Calculated properties

Within CCSD(T)//ωB97X-D3(BJ), gaseous NiI2 (name: nickel diiodide) (remark: not checked against measurements; the ion may have a lower form) is found to have an adiabatic ionization energy (rearranged cation) of 9.44 eV.

Ge on Si's site next to a vacancy of N in beta-Si3N4 (P63/m) (charge -2, spin 1/2, on the N site with 3 Si at a mean 1.74 Å, about Cs symmetry, nucleus: N with 2 Si at 1.66 to 1.67 Å and 1 Ge at 2.15 Å, 2.15 Å from the atom with the most spin, mean of 2 alike) was studied in r²SCAN on HSE06 geometries (remark: in a test radical the isotropic part was over 25% off the all-electron value), where its isotropic ¹⁴N hfcc equals 40.1 MHz and its ¹⁴N anisotropic hyperfine constant b (A∥ = a + 2b) equals 4.13 MHz.

Within PBE0-D3(BJ)//ωB97X-D3(BJ), the gas-phase dissociative electron attachment e⁻ + SiPhCl2 → SiPhCl⁻ + Cl (remark: not checked against measurements) is found to have a thermochemical threshold at 0 K of 2.09 eV.

An In atom (bonded to 5 O at 2.09 to 2.17 Å) in In-Ga-O in the amorphous phase (In:Ga at. ratio 1:1) (defect-free, melt-quenched sample 1) was studied in r2SCAN (remark: such values missed their lab check, which had only other elements; a learned potential made the glass), where its ¹¹⁵In quadrupole coupling C_Q (eQV_zz/h) equals 266 MHz and its quadrupolar asymmetry parameter η$_{Q}$ equals 0.47.

HCHO adsorption on OH- and H-covered Si(100)-2×1, one OH and one H per dimer, all OH on the same side of the row (associative (non-dissociative) adsorption at 0.85 nm⁻²) was studied in r²SCAN+rVV10 (remark: at best metastable, as a reacted form is lower in r2SCAN+rVV10), where its slab deformation energy equals 0.08 eV, its adsorbate strain energy (distortion/interaction analysis) equals 0.01 eV, its interaction energy between the deformed adsorbate and the deformed surface equals -0.63 eV, its nonlocal dispersion contribution to the adsorption energy equals -0.13 eV, its change in zero-point energy upon adsorption equals 0.07 eV and its highest harmonic wavenumber of the adsorbate equals 2990 1/cm.

An O atom (bonded to 2 Ga and 2 Zn; 2.60 Å from the defect) at an O vacancy holding two H (charge +2; as one H on metal and a hydroxyl; the missing O was bonded to 1 Ga and 3 Zn; nearest metals Ga at 1.7 Å, Zn at 2.0 Å, Zn at 2.1 Å, Zn at 2.4 Å and Ga at 3.3 Å) in amorphous phase of In-Ga-Zn-O with 1:3:6 cation stoichiometry was studied in HSE06 on r²SCAN geometries (remark: such values missed their lab check; a learned potential made the glass; includes a lasting rearrangement of the glass; the sign means little, as η is near 1), where its electric quadrupole coupling constant C_Q of the O-17 nucleus equals -3.07 MHz.

An O vacancy (charge +1; the missing O was bonded to 2 Ga and 1 Zn; nearest metals Ga at 1.6 Å, Ga at 1.9 Å, Zn at 2.2 Å, Zn at 3.0 Å and Zn at 3.4 Å) in amorphous Ga-Zn oxide (Ga:Zn = 1:5) was studied in r2SCAN (remark: not checked against measurements; a learned potential made the glass; the structure isn't a minimum in HSE06; this form is never the stable one in HSE06), where its overall ESR hyperfine broadening from In, Ga and H nuclei (standard deviation σ) equals 43.5 mT, its rms width of the whole ESR spectrum from In, Ga and H hyperfine coupling with the dominant nucleus omitted equals 10.4 mT and its spin PR (fraction of the ~150-atom supercell) equals 0.068.

Within PBEsol, HfO$_{2}$ (polar orthorhombic, Pca2_1) co-doped with La on 6.25% and Gd on 6.25% of cation sites, with charge-compensating vacancies on 3.12% of the O sublattice (zero external stress, single Hf$_{28}$La$_{2}$Gd$_{2}$O$_{62}$ SQS cell, concerted ferroelectric switching by O migration across the cation layers via Pbcm) (remark: the same calculation in r2SCAN+rVV10 missed its lab check; real films switch at far lower fields) is found to have an ideal coercive field from the steepest point of the switching energy profile, forward of 26.4 MV/cm and an E$_{c}$ (intrinsic, max. path slope, backward) of 17.2 MV/cm.